DFT results

trigonal GeS$_{7}$Sb$_{4}$ (space group P$\bar{3}$m1) (biaxially strained by +1.5% in the (0001) plane) was studied in hybrid DFT (HSE06), where its conduction-band effective mass equals 0.22 m_0.
Within DFT (LDA), berndtite (S$_{2}$Sn) (space group P$\bar{3}$m1) ([1$\bar{1}$00]–[11$\bar{2}$0] shear strain: +2.4%) is found to have a conduction-band effective mass of 0.42 m_0.